Simulation summary

Compound & Symmetry & Theory & C33 [GPa] & C44 [GPa] & ν$_{VRH}$ & Longitudinal sound velocity v$_{l}$ (polycrystalline) [km/s] & Shear sound speed (polycrystalline) [km/s] & Debye temperature from elastic constants [K] \\
\hline
Ti$_{3}$Ir$_{2}$NiSi$_{3}$ & No. 189 & GGA-PBEsol & 288.2 & 92.17 & 0.336 & 5.906 & 2.935 & 410.4 \\
NaAgTe & No. 194 & GGA-PBEsol & 20.86 & 9.15 & 0.308 & 2.971 & 1.565 & 176.9 \\